Calculated properties

r²SCAN gives YSc2AgO (P4/mmm) a wavelength of the dip in R(λ) of 620 nm and a dip reflectance of 47 %.
r²SCAN gives YSc2 (C2/m) a PDOS(E_F) of yttrium 4d orbitals per eV per atom of Y of 0.55 and a PDOS(E_F) of scandium 3d orbitals per eV per atom of Sc of 0.71.
r2SCAN+rVV10 gives HgSnBi2 (R-3m) a density of states at the Fermi level with spin-orbit coupling of 0.49 per eV per atom.
r2SCAN shifted to the HSE06 gap gives KCuPaS₃ (Cmcm, no. 63) an index of refraction along a at a wavelength of 589 nm of 2.56, a refractive index n along [010] at λ = 589 nm of 2.21 and a refractive index n_c at 589 nm of 2.61.
r²SCAN predicts that SrRh₂Zn (R-3m, no. 166) has a reflectance at 450 nm of 41 %, a reflectance at 550 nm of 43 %, a reflectance at 633 nm of 45 % and a reflectance at 650 nm of 47 %.
r²SCAN gives CaZn₂AlSi (Imm2, no. 44) a wavelength of the dip in R(λ) of 400 nm and a dip reflectance of 54 %.
r²SCAN gives EuPdIn4 (Cmcm) a distance between the nearest palladium and indium atoms of 2.66 Å, a nearest-neighbour In–In distance of 2.98 Å and a distance between the nearest europium and indium atoms of 3.25 Å.
r²SCAN predicts that Y₂IrAuAl₄ (Amm2, no. 38) has a distance between the nearest iridium and aluminum atoms of 2.55 Å, a distance between the nearest gold and aluminum atoms of 2.61 Å, a distance between the nearest yttrium and iridium atoms of 2.90 Å and a distance between the nearest yttrium and gold atoms of 2.94 Å.